DFT results

At the phonons alone in PBEsol, with the spins held in order, at 300 K level, Rh2CoGa [Fm-3m] shows a phonon-limited resistivity at 300 K of 6.33 μΩ cm and a phonon-limited mean free path of electrons at 300 K of 46.4 nm.

According to phonons alone in PBEsol, with the spins held in order, at 300 K, Fe6GeSi [Fm-3m] has a phonon-limited resistivity at 300 K of 27.49 μΩ cm and a phonon-limited mean free path of electrons at 300 K of 13.7 nm.

At the phonons alone in PBEsol, with the spins held in order, at 300 K level, TiMnCo3Ge [P3m1] shows a phonon-limited resistivity at 300 K of 42.41 μΩ cm and a phonon-limited mean free path of electrons at 300 K of 5.6 nm.

At the phonons alone in PBEsol, with the spins held in order, at 300 K level, Fe2Al [P-3m1] shows a phonon-limited resistivity at 300 K of 7.96 μΩ cm and a phonon-limited mean free path of electrons at 300 K of 14.8 nm.